When a Na/O-terminated diamond (110) Schottky junction is calculated with r2SCAN with HSE06 band edges (remark: this method failed its lab check), the barrier height ΦBn is 4.11 eV and the barrier height ΦBp is 1.19 eV.

When B substituting for Si at the NiSi(001)/Si(001) interface (1.12 x 10^14 cm^-2) is calculated with r2SCAN (remark: another sort of site lies lower; the contact is strongly strained; an idealized interface; this method failed its lab check), the interfacial segregation energy (Si bulk reference) is -0.75 eV, the interfacial segregation energy relative to bulk NiSi is -1.38 eV and the relative solute energy in bulk NiSi (solute in bulk Si taken as zero) is 0.63 eV.

When cubic AlSb (111)B on top of hexagonal MoS2 (0001) is calculated with r2SCAN+rVV10 with HSE06 band edges, the VBO (AlSb relative to MoS2) is 1.10 eV and the CBO (AlSb relative to MoS2) is 1.21 eV.

We ran r2SCAN+rVV10 with HSE06 band edges on Pnma BaCeO3(001) on P3121 Te(10-10) and found that its VBO (BaCeO3 relative to Te) is -2.40 eV and its CBO (BaCeO3 relative to Te) is 1.08 eV.

We ran dielectric-dependent PBE0 on a film of a-Y0.7Zr0.3O1.41N0.16 on Si (remark: a learned potential made the glass; this method failed its lab check) and found that its calculated energy gap of the insulator is 4.841 eV.

When a film of a-In0.8Hf0.2O1.6 on GaN is calculated with r2SCAN with hybrid band edges (remark: a learned potential made the glass; this method failed a lab check: barrier for electrons), the ΔEc (In0.8Hf0.2O1.6 relative to GaN) is -1.213 eV.

We ran r2SCAN+rVV10 on Cu (111)/Ta-terminated TaN (10−12) (tungsten carbide type) and found that its interfacial work of separation is 3.70 J/m2, its work of adhesion (capped at twice the metal surface energy) is 3.70 J/m2, its equilibrium wetting angle θeq is 4 ° and its film–substrate separation is 1.89 angstrom.

We ran r2SCAN+rVV10 on the orthorhombic Cu2GeTe3 (010)/cubic Ag3PO4 (110) interface (remark: this method failed a lab check: work of separation) and found that its interfacial work of separation is 0.83 J/m2.

When single-layer PdSe2 in contact with Pt (110) is calculated with r2SCAN+rVV10 with HSE06 band edges (remark: this method failed a lab check: a barrier's change between two contacts, against spectra), the barrier height ΦBn is 0.978 eV and the barrier height ΦBp is 1.267 eV.

We ran r2SCAN+rVV10 with HSE06 band edges on the hexagonal Zr3Al3C5 (0001)/tetragonal PrOI (001) interface (remark: this method failed a lab check: a barrier's change between two metals on one substrate; 4f levels left out) and found that its barrier height ΦBn is 0.71 eV and its barrier height ΦBp is 3.61 eV.

We ran a dielectric-dependent hybrid + spin-orbit coupling on the junction between Sr0.5Ca0.5HfO3 and Sr0.5Pb0.5HfO3 on KNbO3(001) and found that its VBO (Sr0.5Ca0.5HfO3 relative to Sr0.5Pb0.5HfO3) is -1.106 eV, its calculated band gap Eg of Sr0.5Ca0.5HfO3 is 6.448 eV and its calculated band gap Eg of Sr0.5Pb0.5HfO3 is 3.891 eV.

We ran r2SCAN on the a-HfO2/crystalline Zr3AlN4 interface (remark: a learned potential made the glass; this method failed its lab check) and found that its effective work function of the metal on the dielectric is 4.916 eV.